[r²SCAN] dhcp lanthanum metal: magnetic moment = 0.00 μB per atom
[r²SCAN+U] BaCaFe4O7 [Pna2_1]: magnetic moment = 0.00 μB per atom
[r²SCAN] TiRe3 [Immm]: magnetic moment = 0.00 μB per atom
[r²SCAN] BaSrSiO4 [P2_1/m]: magnetic moment = 0.00 μB per atom
[r²SCAN+U] LiCr2Mo3O12 [P2_1/c]: magnetic moment = 0.00 μB per atom
[r²SCAN] Y5Sb3 [P6_3/mcm] (remark: the magnetic order is undecided): magnetic moment = 0.16 μB per atom
[r²SCAN+U] CuMnCl3 [C2/c]: magnetic moment = 0.00 μB per atom
[r²SCAN] Mn2InSn [I4mm]: magnetic moment = 0.00 μB per atom
[r²SCAN] Hf3GeO8 [I-42m]: magnetic moment = 0.00 μB per atom
[r²SCAN] Ca3Ru2O7 [Cmc21] (remark: the magnetic order is undecided): magnetic moment = 0.33 μB per atom
[r²SCAN+rVV10] K2ZrSi3O9 [P63/m]: magnetic moment = 0.00 μB per atom
[r²SCAN] NaLaTa2O7 [I-4m2]: magnetic moment = 0.00 μB per atom
[r²SCAN] Fe5Al4 [I4/mmm]: magnetic moment = 1.38 μB per atom
[r²SCAN] ScNi4Ag [F-43m]: magnetic moment = 0.21 μB per atom
[r²SCAN] AlB [R3m]: magnetic moment = 0.00 μB per atom
[r²SCAN] La12Co6Ag [Im-3]: magnetic moment = 0.04 μB per atom